1. amorphous indium-zinc oxide (1:5 In:Zn), In atom (bonded to 6 O; 3.60 Å from the defect) at an O vacancy (charge +2; the missing O was bonded to 4 Zn; nearest metals Zn at 1.9 Å, Zn at 2.3 Å, Zn at 2.3 Å, Zn at 2.6 Å and Zn at 3.1 Å): r²SCAN (remark: not checked against measurements; a learned potential made the glass; without the cell's charged background, about 0.2 eV higher per unit of positive charge; with the core hole its sign may differ) initial-state In 1s binding-energy shift (relative to its element's mean in the defect-free film) -0.25 eV, initial-state In 1s binding-energy shift (relative to the same atom without the defect) 0.07 eV
2. interstitial hydrogen in amorphous InGaZnO$_{4}$ quenched at 270 K/ps, E$_{F}$ = E$_{CBM}$, μ = ½E(H$_{2}$): r²SCAN (remark: a learned potential made the glass; not checked against measurements) standard deviation over sites of the formation energy (charge +1) 0.23 eV, standard deviation over sites of the formation energy (charge -1, counting only the hydride at -1) 0.34 eV